[r2SCAN+rVV10] CsHg4P3 in P4/mmm: B_0 = 34 GPa
[DFT-PBE] La2Ir3Si in R-3m: B_0 = 153 GPa
[DFT-r2SCAN] ReNF in Pna21, treated as non-magnetic: B_0 = 209 GPa
[r2SCAN+U] MnB2O4 in C2/c: B_0 = 155 GPa